[r2SCAN+rVV10] free-standing (001) nanosheet of β-Ga2O3 (C2/m) containing 6 layers of cations, indexed on a 12.2 × 3.0 × 5.8 Å cell, 2×1 cell, with 1 × (O replaced by 2 Cl) on each face per 37 Å² cell (remark: not checked against measurements; rough): ΔE(S→T) = 4.0 eV
[r2SCAN+rVV10] a free-standing (0001) film of 6 cation layers cut from wurtzite (P63mc) ZnO, 2×2 cell, with 4 × (F⁻ added on the positive face and H⁺ added on the negative face) per 36 Å² cell (remark: not checked against measurements; unsure, as the film's gap is nearly or fully closed in r2SCAN+rVV10; rough): ΔE(S→T) = -0.2 eV